DFT results

We ran DFT-PBEsol on neutral Mo on the Ir site in Mo₆IrCu (Pm3̄, #200) (32-atom cell, from the pure elements) and found that its ΔE_f is 0.92 eV. We ran DFT-r2SCAN on neutral Ca on the Al site (5-fold site) in Ca₂MgZn₄Al₃ (P4̄m2, #115) (30-atom cell) and found that its density of states within about 0.4 eV of the Fermi energy is 0.418 states/eV per atom. When CrIr₂ (Cmcm, #63) is calculated with PET-OMat-S (machine-learned potential), the V/N is 13.5 Å³ per atom. We ran DFT-r2SCAN on a (110) slab of HfTa₄Nb₅ (P4/mmm, #123) (9.3 Å film) and found that its electron work function is 4.68 eV. We ran DFT-r2SCAN on a (101̄0) slab of Hf₃PtCu₂Zn₃ (P6̄2m, #189) (17.7 Å film) and found that its E_surf is 2.23 J/m^2. We ran DFT-PBEsol on Ca2Mg2Ag3Au5In4 (Cm) and found that its density is 9.933 g/cm^3, its mean nearest-neighbour (NN) spacing is 2.801 angstrom, its lattice constant a is 16.62 angstrom, its unit cell dimension b is 4.739 angstrom, its cell length c is 8.213 angstrom and its conventional unit cell angle β is 101.4 deg. When a neutral Al monovacancy (site 1 of 2) in Ga₂AlP₃ (Cm, #8) (36-atom cell, from the pure elements) is calculated with r²SCAN+D3(BJ) (remark: doubtful: it includes the strain energy of another functional's geometry), the ΔE_f is 5.47 eV. When a Pd-for-Zn substitution in orthorhombic Cu₂ZnSiS₄ (1 in 4) is calculated with DFT-PBEsol, the substitution energy is 1.77 eV. We ran DFT-PBEsol on a Bi-for-Si substitution in naquite (FeSi) (1 in 16) (remark: doubtful) and found that its total spin moment m_s of the cell is 1 Bohr magnetons. We ran TM on a neutral O interstitial in MgCrO4 (C2/m) (24-atom cell, from the pure elements) (remark: doubtful: it includes the strain energy of another functional's geometry) and found that its ΔE_f is 1.21 eV. We ran DFT-PBEsol on an In-for-Cd substitution (next to 2 S and 2 Se) in Cd₄S₃Se (P4̄m2, #115) (1 in 16) and found that its substitution energy is 0.69 eV. When a Ta-for-Ti substitution in orthorhombic CaTiO₃ (1 in 8) is calculated with DFT-r2SCAN, the lattice constant a is 5.476 angstrom, the unit cell dimension b is 7.662 angstrom, the cell length c is 5.382 angstrom, the average distance from the impurity site to the 6 nearest atoms is 1.975 angstrom and the relative change in volume per atom is 1.339 %. We ran HISS on a (010) slab of CaO₂ (C2/c, #15) (7.1 Å film) and found that its calculated energy gap is 4.60 eV. We ran DFT-HSE06 on a (112̄0) slab of MgPb₂S₃ (P3̄m1, #164) (12.0 Å film) and found that its mean nearest-neighbour (NN) spacing is 2.604 angstrom, its geometric slab thickness excluding atomic radii is 11.09 angstrom and its minimum nearest-neighbour distance is 2.439 angstrom. When Ti₂Ag (P2/m, #10) is calculated with DFT (LDA), the density of states within about 0.4 eV of the Fermi energy is 1.598 states/eV per atom and the highest spin magnetic moment among all atomic sites is 0.009 Bohr magnetons. When Ga₆Se₅S (Cm, #8) is calculated with PBEsol+D3(BJ), the CBM effective mass is 0.13 m0. We ran DFT-r2SCAN on HfTiRh2Si2 (Pmn21) and found that its density of states within about 0.4 eV of the Fermi energy is 0.643 states/eV per atom, its G_VRH is 103.1 GPa, its E_Hill is 264.3 GPa, its formation energy referenced to the Pnma phases of TiRhSi and HfRhSi is 6.68 meV per atom, its Poisson's ratio (Voigt–Reuss–Hill average) is 0.282 and its polycrystalline P-wave velocity is 6.136 km s⁻¹. When a (010) slab of Mg₂ZnTe₃ (Cc, #9) (13.4 Å film) is calculated with DFT-PBEsol, the ionization potential is 5.68 eV. When a Sb-for-Hf substitution in Hf₂Ge (I4/mcm, #140) (1 in 16) is calculated with HSE12s, the density of states within about 0.4 eV of the Fermi energy is 0.319 states/eV per atom. When a vanadium-for-Al substitution (site 1 of 3) in h-TiAl₂ (1 in 24) is calculated with DFT-r2SCAN (remark: doubtful), the total spin moment m_s of the cell is 1.187 Bohr magnetons. We ran DFT-PBEsol on a Pb-for-Li substitution in LiMnO₂ (Fddd, #70) (1 in 8) (remark: doubtful: two programs disagree under PBEsol) and found that its highest spin magnetic moment among all atomic sites is 4.097 Bohr magnetons. We ran HISS on a (001) slab of LiCaAs (Pnma, #62) (7.8 Å film) and found that its calculated energy gap is 1.41 eV. When a (112̄0) slab of RbCrSe₂ (R3m, #160) (3.8 Å film) is calculated with SCAN+rVV10, the highest spin magnetic moment among all atomic sites is 3.240 Bohr magnetons. We ran DFT-r2SCAN on PdIn (P213) and found that its V/N is 17.9 Å³ per atom.